## amorphous Si3N4 film surface with NH2 and NH site densities of 4.3 and 4.3 nm⁻², respectively, RuO4 adsorbed on a full inhibitor layer of butanal (bound by butanal → C4H8O*; 0.9 per nm²), 1.16 nm² cell, gas at 10 Pa
transition-state theory on HSE06-D3(BJ)//r²SCAN+rVV10 results
remark: not checked against measurements; one patch of a glass that a learned potential made; the slab has a lower form; with estimated vibrations
log10 of the equilibrium site occupancy (fraction of sites) by the intact molecule at 250 °C, neglecting reactions: -5.2

## the reaction Mo(NH3)F5* → MoF5* + NH3* on Mo/N-terminated β-Mo2N(001)
optB88-vdW//rev-vdW-DF2 results
remark: the same calculation in rev-vdW-DF2 missed its lab check
reaction barrier measured from the adsorbed reactant: 0.02 eV

## gas-phase electron–GaCl2I collision process yielding the GaCl2⁺ fragment ion, a neutral I atom and 2 free electrons
ωB97M-V//ωB97X-D3(BJ) results
remark: not checked against measurements
thermodynamic threshold energy at 0 K: 10.94 eV

## HfO2(-111) (monoclinic, hydroxylated, terminal OH 2.3/nm², bridging OH 2.3/nm²), band of the antisymmetric C-H stretch of CH3 bonded to Si (6 modes per cell) at the reacting site after the step O-H* + SiMe3(NMe2) → O-SiMe3* + HNMe2, 1.3 nm² cell
r²SCAN+rVV10 results
remark: such values missed their lab check in r2SCAN+rVV10; the product may have lower forms
harmonic vibrational frequency (intensity-weighted average): 3087 cm-1
anharmonicity-corrected wavenumber (Morse model): 2961 cm-1
harmonic frequency with H replaced by D: 2283 cm-1